First-principles data

Ga$_{2}$Cu$_{4}$LaCa$_{2}$ in C2/m, neutral vacancy on the Ga sublattice, 27-atom cell, μ$_{i}$ = μ$_{i}$(pure element); TM (remark: doubtful: it includes the strain energy of another functional's geometry); formation energy 2.48 eV
AlGa$_{2}$LaMg in I$\bar{4}$m2, neutral Mg-on-Ga antisite defect, 25-atom cell, μ$_{i}$ = μ$_{i}$(pure element); HSE06 (remark: doubtful: it includes the strain energy of another functional's geometry); formation energy 1.03 eV
InSr$_{2}$ in P31m, neutral vacancy on the In sublattice (9-fold site), 27-atom supercell, Sr-rich conditions; HSE06 (remark: doubtful: it includes the strain energy of another functional's geometry); formation energy 0.14 eV
Mn2ZnO6 in P-31m, neutral Cu interstitial, 27-atom cell, from the pure elements; PBEsol (remark: doubtful); formation energy -0.86 eV